Computed values

| Compound | Case | Theory | Remark | Result |
|---|---|---|---|---|
| fluorinated monoclinic HfO2(-111) with 18.3 × 10¹⁴ F atoms/cm² | recoil ejection of O from the surface, single trajectory, 14.48 eV given to the O 1.84 Å lower than the top atom of the slab (3 O-Hf bonds to the surface), directed 50° off the outward normal along a random unobstructed azimuth, 1.31 nm² lateral cell, 0 K | r2SCAN molecular dynamics | - | potential energy change at 70.88 fs 11.64 eV; potential energy change at 85.28 fs 11.86 eV |
| bare Cu(100) slab | one impact of a neutral 25 eV Ar atom, θ = 0° from the surface normal, impact parameters b_1 = 0.95 Å and b_2 = 1.75 Å (both top-layer Cu), T_slab = 0 K, depth = 0 at the topmost host atom, negative above | r2SCAN molecular dynamics | one trajectory, not a mean | potential energy change at 195.4 fs 7.46 eV |
| single-layer WSe2 | one impact of a neutral 50 eV Ar atom, incident perpendicular to a 0 K slab, targeted 0.1 Å from the middle of the widest opening between the top atoms, undeflected path passing 1.81 Å from one top Se atom and 1.94 Å from another, depths positive below and negative above the uppermost host atom | r2SCAN molecular dynamics | one trajectory, not a mean | potential energy change at 23 fs 19.19 eV; potential energy change at 28.7 fs 19.92 eV; potential energy change at 40.7 fs 21.54 eV; potential energy change at 61.7 fs 20.38 eV; potential energy change at 80.5 fs 14.69 eV; potential energy change at 92.2 fs 17.14 eV |
| substrate-free graphene | one impact of a neutral 25 eV F atom, incident along the normal, aimed at a point 0.1 Å from the highest C atom, on a line that passes 0.10 Å from C at the top and 1.36 Å from C at the top, slab at 0 K, depths below the host's highest atom, negative above it | r2SCAN molecular dynamics | one trajectory, not a mean | potential energy change at 63.1 fs 16.54 eV; potential energy change at 103.6 fs 12.82 eV; potential energy change at 144.6 fs 10.19 eV |
| GaN (0001) bearing three Cl atoms for each four Ga atoms of the top layer | one impact of a neutral 25 eV Ar atom, θ_i = 0°, aim point 0.1 Å off the centre of the largest gap between the top atoms, impact parameters 0.89 Å to Ga (0.1 Å below the top) and 0.96 Å to N (0.7 Å below the top), T = 0 K, depth zero at the host's topmost atom and positive inward | r2SCAN molecular dynamics | one trajectory, not a mean | potential energy change at 237 fs 8.98 eV; potential energy change at 278.4 fs 10.46 eV |
| initially clean Al(110) surface with F at a coverage of 6.7 × 10¹⁴ cm⁻² | recoil ejection of AlF from the surface, COM kick to AlF along the outward normal, E_recoil = 8.25 eV, 4 Al-F bonds to slab, group's Al at depth 1.64 Å from topmost atom, A_cell = 0.90 nm², T = 0 K, one run | r2SCAN molecular dynamics | - | potential energy change at 9.04 fs 1.40 eV; potential energy change at 21.25 fs 4.53 eV; potential energy change at 37.35 fs 5.71 eV; potential energy change at 63.5 fs 5.29 eV; potential energy change at 92.76 fs 5.36 eV |
| initially clean Mo(110) surface with N at a coverage of 7.2 × 10¹⁴ cm⁻² | recoil ejection of MoN from the surface, 16.71 eV outward recoil normal to the surface applied to all of MoN including shared ligands, one trajectory, 10 Mo-Mo, 1 Mo-N, 2 N-Mo bonds to the surface, Mo 1.01 Å below the highest atom, A = 0.84 nm², T = 0 K | r2SCAN molecular dynamics | - | potential energy change at 9.68 fs 1.58 eV; potential energy change at 20.18 fs 3.35 eV; potential energy change at 31.38 fs 5.10 eV; potential energy change at 45.46 fs 6.29 eV; potential energy change at 60.74 fs 7.10 eV; potential energy change at 76.95 fs 7.73 eV |
| bare a-InGaZnO4 modified by 2:1 Cl-for-O replacement (0.9/nm²) | recoil ejection of ZnCl from the surface, single trajectory, E_recoil = 12.04 eV, ZnCl with its bridging ligands kicked collectively along the outward normal, 2 Zn–O + 1 Zn–Cl + 1 Cl–Zn bonds to the surface, Zn depth 1.37 Å below the top atom, cell area 1.16 nm², 0 K | r2SCAN molecular dynamics | a learned potential made the glass | potential energy change at 10.55 fs 0.68 eV; potential energy change at 22.09 fs 1.65 eV; potential energy change at 34.09 fs 2.64 eV; potential energy change at 47.01 fs 3.65 eV; potential energy change at 61.13 fs 4.49 eV; potential energy change at 75.32 fs 4.94 eV |